Calculated properties

When KNa2CrO4 in I222 is calculated with r²SCAN+U, the shortest Cr–O distance is 1.71 angstrom, the shortest Na–O distance is 2.28 angstrom and the shortest K–O distance is 2.80 angstrom.
We ran r2SCAN on BiCr4Se8 in R-3m and found that its shortest Cr–Se distance is 2.53 angstrom and its shortest Bi–Se distance is 2.89 angstrom.
When Ir2Te2BrCl in Pmm2 is calculated with r²SCAN+rVV10, the shortest Ir–Cl distance is 2.50 angstrom, the shortest Ir–Te distance is 2.57 angstrom and the shortest Ir–Br distance is 2.58 angstrom.
We ran r²SCAN+U on KNiPO4 in R-3 and found that its shortest P–O distance is 1.52 angstrom, its shortest Ni–O distance is 2.06 angstrom and its shortest K–O distance is 2.68 angstrom.
We ran r2SCAN on Ba2PdPtSn4 in Amm2 and found that its shortest Pd–Sn distance is 2.77 angstrom, its shortest Pt–Sn distance is 2.77 angstrom and its shortest Ba–Sn distance is 3.52 angstrom.
When Pt4Zn5Ga2 in P2/m is calculated with r2SCAN, the shortest Pt–Ga distance is 2.54 angstrom and the shortest Pt–Zn distance is 2.59 angstrom.
When K2Pu3Cl8 in C2/m is calculated with r²SCAN+rVV10, the shortest Pu–Cl distance is 2.80 angstrom and the shortest K–Cl distance is 3.01 angstrom.
We ran r2SCAN on CaMnPtGe2 in I-4m2 and found that its nearest-neighbour Ge–Ge distance is 2.49 angstrom, its shortest Mn–Ge distance is 2.53 angstrom, its shortest Pt–Ge distance is 2.53 angstrom and its shortest Ca–Ge distance is 3.17 angstrom.
We ran r2SCAN on MgTiPt4Zn2 in P4/mmm and found that its shortest Mg–Pt distance is 2.69 angstrom, its shortest Pt–Zn distance is 2.69 angstrom and its shortest Ti–Pt distance is 2.69 angstrom.
When C6H26N4O10S2 in P-1 is calculated with r²SCAN+rVV10, the shortest H–O distance is 0.98 angstrom, the shortest H–N distance is 1.03 angstrom, the shortest C–H distance is 1.09 angstrom and the shortest O–S distance is 1.47 angstrom.
When HfTiAu4 in P4/mmm is calculated with r2SCAN, the nearest-neighbour Au–Au distance is 2.80 angstrom, the shortest Ti–Au distance is 2.85 angstrom and the shortest Hf–Au distance is 2.88 angstrom.
When RbUReO6 in Imm2 is calculated with r²SCAN+U, the shortest Re–O distance is 1.87 angstrom, the shortest U–O distance is 2.12 angstrom and the shortest Rb–O distance is 3.12 angstrom.
We ran r2SCAN on Y6GeS5 in C2/m and found that its shortest Y–Ge distance is 2.79 angstrom and its shortest Y–S distance is 2.80 angstrom.
We ran r²SCAN+rVV10 on Co3PdTe8 in C2/m and found that its shortest Co–Te distance is 2.53 angstrom and its shortest Pd–Te distance is 2.67 angstrom.
When D03 TbMg3 is calculated with r2SCAN, the nearest-neighbour Mg–Mg distance is 3.16 angstrom and the shortest Tb–Mg distance is 3.16 angstrom.
When YFeF5 in C2/c is calculated with r²SCAN+U, the shortest Fe–F distance is 1.98 angstrom and the shortest Y–F distance is 2.15 angstrom.
We ran r2SCAN on La5Mg in P4/mmm and found that its shortest La–Mg distance is 3.47 angstrom and its nearest-neighbour La–La distance is 3.77 angstrom.
When babingtonite (Ca2Fe2Si5O14(OH)) is calculated with r²SCAN+U, the shortest H–O distance is 1.01 angstrom, the shortest Si–O distance is 1.59 angstrom, the shortest Fe–O distance is 1.94 angstrom and the shortest Ca–O distance is 2.28 angstrom.
When Pb5V3O12Cl in P63/m is calculated with r2SCAN, the shortest V–O distance is 1.71 angstrom, the shortest Pb–O distance is 2.34 angstrom and the shortest Pb–Cl distance is 3.18 angstrom.
When Y4Ru3Ga in P4/mmm is calculated with r2SCAN, the shortest Y–Ru distance is 2.94 angstrom and the shortest Y–Ga distance is 3.01 angstrom.
We ran r2SCAN on Hf3Ti2Pt3 in P63/mcm and found that its nearest-neighbour Ti–Ti distance is 2.56 angstrom, its shortest Ti–Pt distance is 2.77 angstrom and its shortest Hf–Pt distance is 2.81 angstrom.
When NpOF3 in C2/m is calculated with r²SCAN+rVV10, the shortest Np–O distance is 1.83 angstrom and the shortest Np–F distance is 2.03 angstrom.
We ran r2SCAN on Y2Zr2O7 in C2/m and found that its shortest Zr–O distance is 1.95 angstrom and its shortest Y–O distance is 2.20 angstrom.
When RbHgPd2F8 in P-1 is calculated with r2SCAN, the shortest Pd–F distance is 1.92 angstrom, the shortest Hg–F distance is 2.25 angstrom and the shortest Rb–F distance is 2.74 angstrom.